CsKIn2Sb8 (space group P2), temperature: 600, bands: hse06, carriers: electrons, doping: 19 by AMSET without the carriers' screening of phonons (r2SCAN's bands fitted to HSE06's, with spin-orbit coupling) → AMSET-predicted Seebeck coefficient α at 600 K for 10¹⁹ cm⁻³ electron doping -482 μV/K
Cd3HgSe8 (space group R-3), temperature: 600, bands: hse06, carriers: electrons, doping: 19 by AMSET without the carriers' screening of phonons (r2SCAN's bands fitted to HSE06's, with spin-orbit coupling) → AMSET-predicted Seebeck coefficient α at 600 K for 10¹⁹ cm⁻³ electron doping -426 μV/K, peak n-type thermoelectric power factor S²σ at 600 K from AMSET 12.0 μW/(cm K²), (S²σ)_max along the best-performing axis (n-type, T = 600 K, AMSET) 12.9 μW/(cm K²), n-type power factor anisotropy at 600 K (AMSET, best-axis peak over worst-axis value at the same doping) 1.3, peak n-type ZT at 600 K with an assumed lattice thermal conductivity 0.52
SnAgCu3P10 (space group R3m), temperature: 600, bands: hse06, carriers: electrons, doping: 19 by AMSET without the carriers' screening of phonons (r2SCAN's bands fitted to HSE06's, with spin-orbit coupling) → AMSET-predicted Seebeck coefficient α at 600 K for 10¹⁹ cm⁻³ electron doping -273 μV/K, peak n-type thermoelectric power factor S²σ at 600 K from AMSET 45.0 μW/(cm K²), (S²σ)_max along the best-performing axis (n-type, T = 600 K, AMSET) 61.4 μW/(cm K²), n-type power factor anisotropy at 600 K (AMSET, best-axis peak over worst-axis value at the same doping) 4.3, peak n-type ZT at 600 K with an assumed lattice thermal conductivity 0.87
Cu2AuTaTe4 (space group P-42m), temperature: 600, bands: hse06, carriers: electrons, doping: 19 by AMSET without the carriers' screening of phonons (r2SCAN's bands fitted to HSE06's, with spin-orbit coupling) → AMSET-predicted Seebeck coefficient α at 600 K for 10¹⁹ cm⁻³ electron doping -420 μV/K, peak n-type thermoelectric power factor S²σ at 600 K from AMSET 17.2 μW/(cm K²), (S²σ)_max along the best-performing axis (n-type, T = 600 K, AMSET) 23.3 μW/(cm K²), n-type power factor anisotropy at 600 K (AMSET, best-axis peak over worst-axis value at the same doping) 4.1, peak n-type ZT at 600 K with an assumed lattice thermal conductivity 0.69
Mg2YBaLi3Sb4 (space group P3m1), temperature: 600, bands: hse06, carriers: electrons, doping: 19 by AMSET without the carriers' screening of phonons (r2SCAN's bands fitted to HSE06's, with spin-orbit coupling) → AMSET-predicted Seebeck coefficient α at 600 K for 10¹⁹ cm⁻³ electron doping -435 μV/K, peak n-type thermoelectric power factor S²σ at 600 K from AMSET 21.0 μW/(cm K²), (S²σ)_max along the best-performing axis (n-type, T = 600 K, AMSET) 31.5 μW/(cm K²), n-type power factor anisotropy at 600 K (AMSET, best-axis peak over worst-axis value at the same doping) 1000, peak n-type ZT at 600 K with an assumed lattice thermal conductivity 0.83
Hf2IrCuSn2 (space group I-42d), temperature: 600, bands: hse06, carriers: electrons, doping: 19 by AMSET without the carriers' screening of phonons (r2SCAN's bands fitted to HSE06's, with spin-orbit coupling) → AMSET-predicted Seebeck coefficient α at 600 K for 10¹⁹ cm⁻³ electron doping -247 μV/K, peak n-type thermoelectric power factor S²σ at 600 K from AMSET 41.0 μW/(cm K²), (S²σ)_max along the best-performing axis (n-type, T = 600 K, AMSET) 51.3 μW/(cm K²), n-type power factor anisotropy at 600 K (AMSET, best-axis peak over worst-axis value at the same doping) 2.5, peak n-type ZT at 600 K with an assumed lattice thermal conductivity 1.01
TaCu3Te3Se (space group R3m), temperature: 600, bands: hse06, carriers: electrons, doping: 19 by AMSET without the carriers' screening of phonons (r2SCAN's bands fitted to HSE06's, with spin-orbit coupling) → AMSET-predicted Seebeck coefficient α at 600 K for 10¹⁹ cm⁻³ electron doping -520 μV/K, peak n-type thermoelectric power factor S²σ at 600 K from AMSET 29.8 μW/(cm K²), (S²σ)_max along the best-performing axis (n-type, T = 600 K, AMSET) 30.5 μW/(cm K²), n-type power factor anisotropy at 600 K (AMSET, best-axis peak over worst-axis value at the same doping) 1.0, peak n-type ZT at 600 K with an assumed lattice thermal conductivity 1.19
As2Te2Se (space group P21/c), temperature: 600, bands: hse06, carriers: electrons, doping: 19 by AMSET without the carriers' screening of phonons (r2SCAN's bands fitted to HSE06's, with spin-orbit coupling) → AMSET-predicted Seebeck coefficient α at 600 K for 10¹⁹ cm⁻³ electron doping -455 μV/K, peak n-type thermoelectric power factor S²σ at 600 K from AMSET 27.9 μW/(cm K²), (S²σ)_max along the best-performing axis (n-type, T = 600 K, AMSET) 40.4 μW/(cm K²), n-type power factor anisotropy at 600 K (AMSET, best-axis peak over worst-axis value at the same doping) 2.0
AlGaTe2 (space group R3m), temperature: 600, bands: hse06, carriers: electrons, doping: 19 by AMSET without the carriers' screening of phonons (r2SCAN's bands fitted to HSE06's, with spin-orbit coupling) → AMSET-predicted Seebeck coefficient α at 600 K for 10¹⁹ cm⁻³ electron doping -330 μV/K, peak n-type thermoelectric power factor S²σ at 600 K from AMSET 26.0 μW/(cm K²), (S²σ)_max along the best-performing axis (n-type, T = 600 K, AMSET) 30.8 μW/(cm K²), n-type power factor anisotropy at 600 K (AMSET, best-axis peak over worst-axis value at the same doping) 2.2, peak n-type ZT at 600 K with an assumed lattice thermal conductivity 0.93
silver bismuth diselenide (space group Fd-3m), temperature: 600, bands: hse06, carriers: electrons, doping: 19 by AMSET without the carriers' screening of phonons (r2SCAN's bands fitted to HSE06's, with spin-orbit coupling) → AMSET-predicted Seebeck coefficient α at 600 K for 10¹⁹ cm⁻³ electron doping -378 μV/K, peak n-type thermoelectric power factor S²σ at 600 K from AMSET 26.1 μW/(cm K²), (S²σ)_max along the best-performing axis (n-type, T = 600 K, AMSET) 26.1 μW/(cm K²), n-type power factor anisotropy at 600 K (AMSET, best-axis peak over worst-axis value at the same doping) 1.0, peak n-type ZT at 600 K with an assumed lattice thermal conductivity 0.86
ZrI2 (space group P63/mmc), temperature: 600, bands: hse06, carriers: electrons, doping: 19 by AMSET without the carriers' screening of phonons (r2SCAN's bands fitted to HSE06's, with spin-orbit coupling) → AMSET-predicted Seebeck coefficient α at 600 K for 10¹⁹ cm⁻³ electron doping -464 μV/K, peak n-type thermoelectric power factor S²σ at 600 K from AMSET 76.8 μW/(cm K²), (S²σ)_max along the best-performing axis (n-type, T = 600 K, AMSET) 77.4 μW/(cm K²), n-type power factor anisotropy at 600 K (AMSET, best-axis peak over worst-axis value at the same doping) 1.0, peak n-type ZT at 600 K with an assumed lattice thermal conductivity 2.37
MgSb2Te2Se2 (space group R-3m), temperature: 600, bands: hse06, carriers: electrons, doping: 19 by AMSET without the carriers' screening of phonons (r2SCAN's bands fitted to HSE06's, with spin-orbit coupling) → AMSET-predicted Seebeck coefficient α at 600 K for 10¹⁹ cm⁻³ electron doping -217 μV/K, peak n-type thermoelectric power factor S²σ at 600 K from AMSET 21.9 μW/(cm K²), (S²σ)_max along the best-performing axis (n-type, T = 600 K, AMSET) 26.9 μW/(cm K²), n-type power factor anisotropy at 600 K (AMSET, best-axis peak over worst-axis value at the same doping) 1.2, peak n-type ZT at 600 K with an assumed lattice thermal conductivity 0.41
AgAs2 (space group Pca2_1) by AMSET without the carriers' screening of phonons (r2SCAN's bands fitted to HSE06's, with spin-orbit coupling) → AMSET-predicted Seebeck coefficient α at 600 K for 10¹⁹ cm⁻³ electron doping -432 μV/K, 1/τ_POP (electrons, pure crystal, 600 K) 28.9 per ps, fraction of electron scattering due to polar phonons in the pure crystal at 600 K 69 %, AMSET n-type conductivity at 600 K for n = 10¹⁹ cm⁻³ 69 S/cm
sulvanite-type Cu3VTe4 (space group P-43m), temperature: 600, bands: hse06, carriers: electrons, doping: 19 by AMSET without the carriers' screening of phonons (r2SCAN's bands fitted to HSE06's, with spin-orbit coupling) → AMSET-predicted Seebeck coefficient α at 600 K for 10¹⁹ cm⁻³ electron doping -531 μV/K, peak n-type thermoelectric power factor S²σ at 600 K from AMSET 56.0 μW/(cm K²), (S²σ)_max along the best-performing axis (n-type, T = 600 K, AMSET) 56.0 μW/(cm K²), n-type power factor anisotropy at 600 K (AMSET, best-axis peak over worst-axis value at the same doping) 1.0, peak n-type ZT at 600 K with an assumed lattice thermal conductivity 1.59
PtPbSe3 (space group R-3) by AMSET without the carriers' screening of phonons (r2SCAN's bands fitted to HSE06's, with spin-orbit coupling) → AMSET-predicted Seebeck coefficient α at 600 K for 10¹⁹ cm⁻³ electron doping -474 μV/K, 1/τ_POP (electrons, pure crystal, 600 K) 34.2 per ps
MoPo2 (space group P6_3/mmc), temperature: 600, bands: hse06, carriers: electrons, doping: 19 by AMSET without the carriers' screening of phonons (r2SCAN's bands fitted to HSE06's, with spin-orbit coupling) → AMSET-predicted Seebeck coefficient α at 600 K for 10¹⁹ cm⁻³ electron doping -493 μV/K, peak n-type thermoelectric power factor S²σ at 600 K from AMSET 98.8 μW/(cm K²), (S²σ)_max along the best-performing axis (n-type, T = 600 K, AMSET) 110.3 μW/(cm K²), n-type power factor anisotropy at 600 K (AMSET, best-axis peak over worst-axis value at the same doping) 1.5, peak n-type ZT at 600 K with an assumed lattice thermal conductivity 2.89
mercury(II) sulfide (space group C2/c), temperature: 600, bands: hse06, carriers: electrons, doping: 19 by AMSET without the carriers' screening of phonons (r2SCAN's bands fitted to HSE06's, with spin-orbit coupling) → AMSET-predicted Seebeck coefficient α at 600 K for 10¹⁹ cm⁻³ electron doping -374 μV/K, peak n-type thermoelectric power factor S²σ at 600 K from AMSET 8.8 μW/(cm K²), (S²σ)_max along the best-performing axis (n-type, T = 600 K, AMSET) 14.4 μW/(cm K²), n-type power factor anisotropy at 600 K (AMSET, best-axis peak over worst-axis value at the same doping) 3.5, peak n-type ZT at 600 K with an assumed lattice thermal conductivity 0.33
AuK2P (space group Cmcm), temperature: 600, bands: hse06, carriers: electrons, doping: 19 by AMSET without the carriers' screening of phonons (r2SCAN's bands fitted to HSE06's, with spin-orbit coupling) → AMSET-predicted Seebeck coefficient α at 600 K for 10¹⁹ cm⁻³ electron doping -288 μV/K, peak n-type thermoelectric power factor S²σ at 600 K from AMSET 3.8 μW/(cm K²), (S²σ)_max along the best-performing axis (n-type, T = 600 K, AMSET) 9.6 μW/(cm K²), n-type power factor anisotropy at 600 K (AMSET, best-axis peak over worst-axis value at the same doping) 14.7, peak n-type ZT at 600 K with an assumed lattice thermal conductivity 0.19
SnGaCuTe4 (space group I-4), temperature: 600, bands: hse06, carriers: electrons, doping: 19 by AMSET without the carriers' screening of phonons (r2SCAN's bands fitted to HSE06's, with spin-orbit coupling) → AMSET-predicted Seebeck coefficient α at 600 K for 10¹⁹ cm⁻³ electron doping -336 μV/K, peak n-type thermoelectric power factor S²σ at 600 K from AMSET 22.2 μW/(cm K²), (S²σ)_max along the best-performing axis (n-type, T = 600 K, AMSET) 28.2 μW/(cm K²), n-type power factor anisotropy at 600 K (AMSET, best-axis peak over worst-axis value at the same doping) 2.7, peak n-type ZT at 600 K with an assumed lattice thermal conductivity 0.77
InScSe2 (space group R-3m), temperature: 600, bands: hse06, carriers: electrons, doping: 19 by AMSET without the carriers' screening of phonons (r2SCAN's bands fitted to HSE06's, with spin-orbit coupling) → AMSET-predicted Seebeck coefficient α at 600 K for 10¹⁹ cm⁻³ electron doping -433 μV/K, peak n-type thermoelectric power factor S²σ at 600 K from AMSET 13.7 μW/(cm K²), (S²σ)_max along the best-performing axis (n-type, T = 600 K, AMSET) 19.5 μW/(cm K²), n-type power factor anisotropy at 600 K (AMSET, best-axis peak over worst-axis value at the same doping) 6.0, peak n-type ZT at 600 K with an assumed lattice thermal conductivity 0.52
SnPbCaSe3 (space group P3m1), temperature: 600, bands: hse06, carriers: electrons, doping: 19 by AMSET without the carriers' screening of phonons (r2SCAN's bands fitted to HSE06's, with spin-orbit coupling) → AMSET-predicted Seebeck coefficient α at 600 K for 10¹⁹ cm⁻³ electron doping -204 μV/K, peak n-type thermoelectric power factor S²σ at 600 K from AMSET 8.0 μW/(cm K²), (S²σ)_max along the best-performing axis (n-type, T = 600 K, AMSET) 8.8 μW/(cm K²), n-type power factor anisotropy at 600 K (AMSET, best-axis peak over worst-axis value at the same doping) 1.1, peak n-type ZT at 600 K with an assumed lattice thermal conductivity 0.23
TaCu2AgTe4 (space group P-42m), temperature: 600, bands: hse06, carriers: electrons, doping: 19 by AMSET without the carriers' screening of phonons (r2SCAN's bands fitted to HSE06's, with spin-orbit coupling) → AMSET-predicted Seebeck coefficient α at 600 K for 10¹⁹ cm⁻³ electron doping -478 μV/K, peak n-type thermoelectric power factor S²σ at 600 K from AMSET 23.9 μW/(cm K²), (S²σ)_max along the best-performing axis (n-type, T = 600 K, AMSET) 27.8 μW/(cm K²), n-type power factor anisotropy at 600 K (AMSET, best-axis peak over worst-axis value at the same doping) 1.7, peak n-type ZT at 600 K with an assumed lattice thermal conductivity 0.91
NaInSb2 (space group P-421m), temperature: 600, bands: hse06, carriers: electrons, doping: 19 by AMSET without the carriers' screening of phonons (r2SCAN's bands fitted to HSE06's, with spin-orbit coupling) → AMSET-predicted Seebeck coefficient α at 600 K for 10¹⁹ cm⁻³ electron doping -335 μV/K, (S²σ)_max along the best-performing axis (n-type, T = 600 K, AMSET) 49.5 μW/(cm K²), n-type power factor anisotropy at 600 K (AMSET, best-axis peak over worst-axis value at the same doping) 1.6
InMgCuTe3 (space group Cm) by AMSET without the carriers' screening of phonons (r2SCAN's bands fitted to HSE06's, with spin-orbit coupling) → AMSET-predicted Seebeck coefficient α at 600 K for 10¹⁹ cm⁻³ electron doping -212 μV/K, 1/τ_POP (electrons, pure crystal, 600 K) 45.2 per ps, fraction of electron scattering due to polar phonons in the pure crystal at 600 K 91 %
CdZnSb2 (space group Pca21), temperature: 600, bands: hse06, carriers: electrons, doping: 19 by AMSET without the carriers' screening of phonons (r2SCAN's bands fitted to HSE06's, with spin-orbit coupling) → AMSET-predicted Seebeck coefficient α at 600 K for 10¹⁹ cm⁻³ electron doping -318 μV/K, peak n-type thermoelectric power factor S²σ at 600 K from AMSET 49.6 μW/(cm K²), (S²σ)_max along the best-performing axis (n-type, T = 600 K, AMSET) 60.6 μW/(cm K²), n-type power factor anisotropy at 600 K (AMSET, best-axis peak over worst-axis value at the same doping) 1.5, peak n-type ZT at 600 K with an assumed lattice thermal conductivity 1.53
hexagonal perovskite barium nickel trioxide, temperature: 600, bands: hse06, carriers: electrons, doping: 19 by AMSET without the carriers' screening of phonons (r2SCAN's bands fitted to HSE06's, with spin-orbit coupling) → AMSET-predicted Seebeck coefficient α at 600 K for 10¹⁹ cm⁻³ electron doping -586 μV/K, peak n-type thermoelectric power factor S²σ at 600 K from AMSET 4.2 μW/(cm K²), (S²σ)_max along the best-performing axis (n-type, T = 600 K, AMSET) 8.2 μW/(cm K²), n-type power factor anisotropy at 600 K (AMSET, best-axis peak over worst-axis value at the same doping) 3.6, peak n-type ZT at 600 K with an assumed lattice thermal conductivity 0.24
Sn2Na2Rb2Sb2BrCl (space group R3m) by AMSET without the carriers' screening of phonons (r2SCAN's bands fitted to HSE06's, with spin-orbit coupling) → AMSET-predicted Seebeck coefficient α at 600 K for 10¹⁹ cm⁻³ electron doping -413 μV/K, 1/τ_POP (electrons, pure crystal, 600 K) 129.8 per ps
Ag2MgSiTe4 (space group I-42m), temperature: 600, bands: hse06, carriers: electrons, doping: 19 by AMSET without the carriers' screening of phonons (r2SCAN's bands fitted to HSE06's, with spin-orbit coupling) → AMSET-predicted Seebeck coefficient α at 600 K for 10¹⁹ cm⁻³ electron doping -241 μV/K, peak n-type thermoelectric power factor S²σ at 600 K from AMSET 8.6 μW/(cm K²), (S²σ)_max along the best-performing axis (n-type, T = 600 K, AMSET) 10.9 μW/(cm K²), n-type power factor anisotropy at 600 K (AMSET, best-axis peak over worst-axis value at the same doping) 2.6, peak n-type ZT at 600 K with an assumed lattice thermal conductivity 0.38
MgYBa2Sb3 (space group P6_3/mmc), temperature: 600, bands: hse06, carriers: electrons, doping: 19 by AMSET without the carriers' screening of phonons (r2SCAN's bands fitted to HSE06's, with spin-orbit coupling) → AMSET-predicted Seebeck coefficient α at 600 K for 10¹⁹ cm⁻³ electron doping -325 μV/K, peak n-type thermoelectric power factor S²σ at 600 K from AMSET 12.6 μW/(cm K²), (S²σ)_max along the best-performing axis (n-type, T = 600 K, AMSET) 18.1 μW/(cm K²), n-type power factor anisotropy at 600 K (AMSET, best-axis peak over worst-axis value at the same doping) 12.5, peak n-type ZT at 600 K with an assumed lattice thermal conductivity 0.54
ZrCuTlSe3 (space group Cmcm), temperature: 600, bands: hse06, carriers: electrons, doping: 19 by AMSET without the carriers' screening of phonons (r2SCAN's bands fitted to HSE06's, with spin-orbit coupling) → AMSET-predicted Seebeck coefficient α at 600 K for 10¹⁹ cm⁻³ electron doping -478 μV/K, peak n-type thermoelectric power factor S²σ at 600 K from AMSET 13.6 μW/(cm K²), (S²σ)_max along the best-performing axis (n-type, T = 600 K, AMSET) 39.6 μW/(cm K²), n-type power factor anisotropy at 600 K (AMSET, best-axis peak over worst-axis value at the same doping) 61.0, peak n-type ZT at 600 K with an assumed lattice thermal conductivity 0.57
SbAsTe3 (space group C2/m), temperature: 600, carriers: electrons, doping: 19 by AMSET, without screening, in r2SCAN with spin-orbit coupling → AMSET-predicted Seebeck coefficient α at 600 K for 10¹⁹ cm⁻³ electron doping -199 μV/K
SnPbS2 (space group P2_1/c), temperature: 600, bands: hse06, carriers: electrons, doping: 19 by AMSET without the carriers' screening of phonons (r2SCAN's bands fitted to HSE06's, with spin-orbit coupling) → AMSET-predicted Seebeck coefficient α at 600 K for 10¹⁹ cm⁻³ electron doping -326 μV/K, peak n-type thermoelectric power factor S²σ at 600 K from AMSET 13.8 μW/(cm K²), (S²σ)_max along the best-performing axis (n-type, T = 600 K, AMSET) 32.3 μW/(cm K²), n-type power factor anisotropy at 600 K (AMSET, best-axis peak over worst-axis value at the same doping) 7.8, peak n-type ZT at 600 K with an assumed lattice thermal conductivity 0.52